With DFT (r2SCAN), we obtain for Sc$_{3}$Pd$_{2}$Ga$_{9}$ (Immm) a Sc 3d orbital occupancy per atom of 1.9, a band center ε_3d − E$_{F}$ of occupied Sc states of -2.33 eV, a Pd 4d orbital occupancy per atom of 9.3, a band center ε_4d − E$_{F}$ of occupied Pd states of -4.21 eV, a Ga 4s orbital occupancy per atom of 1.0 and a band center ε_4s − E$_{F}$ of occupied Ga states of -7.71 eV.